CC(O)CC(CF2)O(ads) → CCCC(CF2)O(ads) + O(ads) on Al/Cu-terminated η2-CuAl(001) in the b < c < a axis setting | rev-vdW-DF2 (remark: the surface itself rearranges) | transition-state C–O bond length for the bond being broken 1.93 Å | abs(ν_imag) at the TS, rigid slab 383 cm⁻¹ | net Bader charge of the adsorbate at the transition state -3.76 e | ΔE_ZPE‡ for the forward reaction -0.07 eV